Simulation summary

BaPd2PAs (P4/mmm); DFT-PBE (remark: doubtful); density of states within about 0.4 eV of the Fermi level: 0.422 states/eV per atom